ωB97X-D3(BJ) run on gas-phase protolysis Nb((CH3)3CN)(N(CH3)2)3 + H2O2 → Nb((CH3)3CN)(N(CH3)2)2(OOH) + HN(CH3)2 finished: R_Nb–N (reacting bond in reactant 1) = 2.00 Å, Mayer bond order of the reacting Nb-N bond in the first reactant = 0.85, atomic charge of Nb in the first reactant from Hirshfeld population analysis = 0.78 e, length of the reacting H–O bond in the second reactant = 0.97 Å, Mayer bond order of the second reactant's reacting hydrogen–oxygen bond = 0.98